First-principles data

Formula, Symmetry, System, Method, Remark, Result
Al2B3Ga3P8, #16, "neutral B antisite on the Al site (BAl), 32-atom cell, from the pure elements", MACE-MPA-0 (machine-learned potential), -, E_form 1.03 eV
TaMoS3Se, Pmc21, "sheet, 2 layers", r²SCAN+D3(BJ), doubtful, work function 6.09 eV
VMoP2, P-3m1, "(10-10) surface, 5.4 Å film", vdW-DF3-opt1, -, work function 5.00 eV
Ba2H6Os, #225, "neutral Ba vacancy (VBa), 36-atom cell", SCAN, -, theoretical maximum bandgap in the neighbourhood of the Fermi energy 2.058 eV; theoretical highest occupied to lowest unoccupied eigenvalue gap 0.000 eV
OPdSc3, #140, "(1 0 0) slab, 12.1 Å film", HISS, -, theoretical bandgap 0.00 eV
Ge4Ni3Pd4Ti, #111, "(0 0 1) slab, 19.2 Å film", HSE06, doubtful, work function 4.59 eV
3R-copper aluminum oxide, -, "Be substituting for Al (BeAl), 1 in 7", PBEsol, -, net spin magnetisation per cell 1 μ_B; maximum local spin moment 0.121 μ_B
Ta3Ru4Al, R-3m, "(11-20) surface, 4.4 Å film", MACE-MPA-0 (machine-learned potential), -, surface energy per unit area 2.05 J m-2
Al2CuFeRh2Ti2, #115, "neutral Ti antisite on the Rh site (TiRh) (site 1 of 2), 32-atom cell", r2SCAN, -, mean radial displacement of the defect's first coordination shell (positive outward) 0.027 angstrom; maximum host-atom displacement 0.081 angstrom
Cu3Ni, #59, "(0 0 1) slab, 17.2 Å film", LDA, -, density of states within about 0.2 eV of the Fermi energy 0.448 states/eV per atom
CoRh4, #12, -, SevenNet-l3i5 (machine-learned potential), -, average volume per atom 13.6 Å³/atom
silver tetraiodomercurate (Ag2HgI4), #121, "(1 0 1) slab, 22.6 Å film", PBEsol, -, surface energy per unit area 0.11 J m-2